Be3Sc2Si6O18 (P6/mcc): calculated and measured properties

Density. Calculations give 2.61 g/cm³ with DFT-PBEsol. Experiment gives 2.8 g/cm³ (bazzite).